First-principles data

Q: What does DFT-HSE06 give for Cu4Ti3O8 (R-3m, #166)?
A: The average volume per atom is 11.8 Å^3/atom.

Task: estimate the DFT-r2SCAN result for the (21-3) face of Mg8Rh4BeB23 (Pm, #6).
Answer: surface formation energy 1.93 J/m²

Task: estimate the DFT-HSE06 result for KB3SeO7 (P2_1/c, #14).
Answer: total magnetic moment per atom 0.00 μ_B/atom

Q: What does r2SCAN+U+rVV10 give for Ni6Nb2Mo2O17 (R32, #155)?
A: The average volume per atom is 11.7 Å^3/atom.